| Compound | Symmetry | Case | Functional | Result | measured |
|---|---|---|---|---|---|
| HfPtSe4 | P2/m | +0.8% biaxial strain in the (100) plane | PBE+D3(BJ) | lattice constant a 5.836 Å; lattice constant b 3.772 Å; lattice constant c 6.159 Å; density 8.448 g/cm³; mean distance to the nearest neighbour 2.578 Å; shortest distance from Pt to its first shell of neighbours 2.549 Å | - |
| Bi2SbTe3 | P-3m1, #164 | -0.8% equibiaxial strain in (0001) | DFT-r2SCAN | volume 33 Å³ per atom | - |
| NbSe8W3 | Imm2, #44 | uniaxial [001] strain of -4.5%, laterally clamped | PBE+D3(BJ) | energy relative to the unstrained cell 27.12 meV/atom; uniaxial stress, positive in tension -9.918 GPa | - |
| WC-type NNb | - | uniaxial strain ∥ [0001]: +2% | DFT-PBEsol | lattice constant a 2.919 Å; lattice constant c 2.908 Å; density 8.272 g/cm³; mean distance to the nearest neighbour 2.226 Å; shortest distance from N to its first shell of neighbours 2.226 Å; longest distance from N to its first shell of neighbours 2.226 Å | unstrained NNb (WC type, P-6m2): a = 2.95, c = 2.772 Å (N-deficient, NbN0.80-NbN0.90); unstrained NNb (phase not stated): density 8.4 g/cm³ (298 K) |